Within RPBE, sigma-5 (210)[001] symmetric tilt grain boundary in fcc Ir with N impurity (Γ = 1/0.83 atoms/nm²) (remark: the same calculation in r2SCAN missed its lab check) is found to have a segregation energy at the most stable site, relative to an interstitial site in bulk Ir (negative = favorable segregation) of -1.12 eV.